Simulation summary

orthorhombic barium platinum silicide BaPt2Si (Pnma) | r2SCAN | electronic density of states at the Fermi level N(EF) 0.27 per eV per atom
HfPd4Zn2Ga (P4/mmm) | r2SCAN | electronic density of states at the Fermi level N(EF) 0.45 per eV per atom
orthorhombic intermetallic Sr2NiPtAl4 (Amm2) | r2SCAN | electronic density of states at the Fermi level N(EF) 0.47 per eV per atom
orthorhombic intermetallic BaLa3Ru (Amm2) | r2SCAN | electronic density of states at the Fermi level N(EF) 0.78 per eV per atom
monoclinic Th4Ge3N2 (C2/m) | r2SCAN | electronic density of states at the Fermi level N(EF) 0.12 per eV per atom
monoclinic barium palladium phosphide Ba3Pd4P4 (C2/m) | r2SCAN | electronic density of states at the Fermi level N(EF) 0.51 per eV per atom
monoclinic intermetallic MnPd4Au (C2/m) | r2SCAN | electronic density of states at the Fermi level N(EF) 0.43 per eV per atom
V5WMo2 (Pbam) | r2SCAN | electronic density of states at the Fermi level N(EF) 0.78 per eV per atom
LaCrGe3 (P63/mmc) | r2SCAN | electronic density of states at the Fermi level N(EF) 0.27 per eV per atom
LaY2Co (Cmcm) | r2SCAN | electronic density of states at the Fermi level N(EF) 1.02 per eV per atom
hexagonal nickel tin telluride Ni2SnTe (P-6m2) | r2SCAN | electronic density of states at the Fermi level N(EF) 0.43 per eV per atom
ZrMnGa (Imma) | r2SCAN | electronic density of states at the Fermi level N(EF) 0.66 per eV per atom